Au2TlGa3 (space group Fmm2) by PBE (remark: doubtful: the cell and its end members may not have kept one structure) => energy of mixing from AuTl2 and AuGa2 in the I4/mcm structure 35.08 meV/atom